Computed values

In$_{2}$MgSb (space group #8) was studied in DFT-PBEsol, where its lattice constant a equals 9.528 Å, its lattice constant b equals 4.105 Å, its lattice constant c equals 5.487 Å, its density equals 6.130 g/cm³, its mean distance to the nearest neighbour equals 2.952 Å and its mean distance from Sb to its 7 nearest neighbours equals 3.088 Å. Within SevenNet-0 (machine-learned potential), a (110)-oriented vacancy-ordered double perovskite Br$_{6}$Cs$_{2}$Pt surface (3.8 Å film) is found to have a surface energy of 0.09 J/m². A neutral N vacancy (site 1 of 2) in Ti5CN4 (space group C2/m) (30-atom cell) was studied in DFT-PBEsol, where its mean outward shift of the defect site's first shell of neighbours equals 0.088 Å and its largest shift of a host atom equals 0.113 Å. A 2D sheet of S$_{10}$Sn$_{4}$V (space group #12) (1 layer) was studied in DFT (LDA), where its magnetic moment equals 0.07 μB per atom. Within DFT (r2SCAN), a slab model of the (100) surface of IrSi (about 8 Å thick, with Al for the outermost Si) is found to have a work function of 4.57 eV. A 2D sheet of CdI2-type GeI$_{2}$ (space group #164) (2 layers) was studied in rev-vdW-DF2, where its mean distance to the nearest neighbour equals 3.017 Å, its height between the outermost atoms equals 10.40 Å and its mean spacing of the layers equals 6.874 Å. Ge$_{3}$SSe$_{3}$Sn (space group #6) was studied in rev-vdW-DF2, where its formation energy equals -0.32 eV per atom. Within DFT-PBEsol, Ta6Fe7 (space group R-3m) is found to have a lattice constant a of 4.798 Å, a lattice constant c of 26.44 Å, a density of 13.96 g/cm³, a mean distance to the nearest neighbour of 2.541 Å and a mean distance from Ta to its 14 nearest neighbours of 2.845 Å. In the lab, Ta6Fe7 (R-3m) shows a = 4.911, c = 26.98 Å (Fe7W6 type, X-ray diffraction). Ge$_{2}$SeSn$_{2}$Te$_{3}$ (space group #8) was studied in DFT (LDA) (remark: doubtful: it includes the strain energy of another functional's geometry), where its formation energy equals -0.17 eV per atom. a (110)-oriented B2 BrCs surface (18.0 Å film) was studied in LDA+SOC, where its ionization energy equals 5.34 eV. Experiment gives BrCs (Pm-3m) an ionisation energy of 7.29 eV (photoelectric threshold). AlIn$_{2}$O$_{6}$Sc (space group #146) was studied in DFT (r2SCAN), where its formation energy equals -2.66 eV per atom. Within SCAN, a sheet of SnGeBi4Te8 (space group P-1) (2 layers) is found to have a calculated band gap of 0.63 eV. Within HSE06@PBE, Ga$_{4}$S$_{2}$SeTe (space group #156) is found to have a calculated widest gap near the Fermi level of 1.089 eV and a calculated gap between filled and empty levels of 1.089 eV. Sn2SeS3 (space group P-3m1) was studied in DFT (LDA), where its hole mass (harmonic mean over directions) equals 0.655 m_e. Within optB88-vdW, a slab model of the (11$\bar{2}$0) surface of AlBN$_{2}$ (about 7 Å thick (on the ordered crystal's own axes)) is found to have an electron affinity of 2.76 eV. A neutral Li vacancy (site 2 of 2) in Li$_{2}$NbO$_{6}$Ta (space group #146) (40-atom cell) was studied in DFT-PBE, where its net spin moment of the cell equals 0.999 μB and its largest spin moment on one atom equals 0.113 μB. Within HSE06@PBE, a (010)-oriented Au$_{2}$O$_{3}$ surface (space group #43) (9.6 Å film) is found to have a calculated band gap of 1.24 eV. Neutral B in an interstitial position in Au$_{3}$Co (space group #221) (32-atom cell, Co-rich) was studied in DFT-PBEsol (remark: doubtful), where its formation energy equals 0.23 eV. The (100) surface of TaVN2 (space group Imm2) (7.1 Å film) was studied in r2SCAN+rVV10 (remark: doubtful: it includes the strain energy of another functional's geometry), where its surface energy equals 3.76 J/m². Within MEAM (force field), FeMnNi$_{2}$ (space group #119) is found to have a lowest optical phonon at the zone centre (negative if imaginary) of 183.5 cm⁻¹. N substituting for O (site 2 of 5) in GeSiO4 (space group C2) (1 in 24) was studied in PBE0@PBE (remark: doubtful), where its calculated widest gap near the Fermi level equals 3.621 eV. Within DFT (LDA), Si substituting for Ga (site 1 of 3) in Ga3AlN4 (space group Pm) (1 in 12) (remark: doubtful: it includes the strain energy of another functional's geometry) is found to have a substitution energy of 0.29 eV. Within DFT (LDA), SnPbSi4C5Ge (space group Cm) is found to have a volume of 13.2 Å³ per atom. Within PW91, Al$_{2}$GaIn$_{3}$O$_{12}$Zn$_{3}$ (space group #8) (remark: doubtful: it includes the strain energy of another functional's geometry) is found to have an energy of mixing from InGaZnO4 and InAlZnO4 in the R3m structure of -2.970 meV/atom. Within EAM (force field), AgAl (space group #123) is found to have an elastic Debye temperature of 277.9 K. a (100)-oriented B$_{2}$Ta$_{3}$ surface (space group #127) (9.3 Å film) was studied in PET-OMat-S (machine-learned potential), where its surface energy equals 3.09 J/m². Within PET-OMat-S (machine-learned potential), a (11$\bar{2}$0)-oriented HfN$_{3}$VZr surface (space group #156) (7.9 Å film) is found to have a surface energy of 2.23 J/m². a (10$\bar{1}$0)-oriented AgAuSn$_{2}$ surface (space group #164) (14.9 Å film) was studied in DFT (LDA), where its density of states within about 0.2 eV of the Fermi level equals 0.415 states/eV per atom. ilmenite-type O$_{3}$SnZn (space group #148) was studied in DFT-PBE, where its volume equals 12.0 Å³ per atom. Within DFT-PBEsol, a 2D sheet of Cl$_{6}$PbTi (space group #146) (1 layer) (remark: doubtful) is found to have an electron affinity of 5.53 eV. Ba$_{2}$O$_{6}$SnTi (space group #123) was studied in PBE0, where its calculated band gap equals 4.36 eV. Within DFT-PBEsol, a (11$\bar{2}$0)-oriented AsIn$_{2}$P surface (space group #156) (8.4 Å film) is found to have an electron affinity of 3.96 eV.